First-principles data

| formula | case | theory | remark | ¹⁷O QCC (C_Q) [MHz] | quadrupolar asymmetry parameter η$_Q$ |
|---|---|---|---|---|---|
| InGaZnO$_4$ (amorphous, quench rate = 270 K/ps) | O atom (bonded to 3 In; 3.79 Å from the defect) at an O vacancy holding one H (charge +1; as H on metal; the missing O was bonded to 2 In and 1 Ga; nearest metals Ga at 1.9 Å, In at 2.3 Å, In at 2.6 Å, Zn at 2.8 Å and In at 3.1 Å) | r2SCAN | such values missed their lab check; a learned potential made the glass | 4.61 | 0.35 |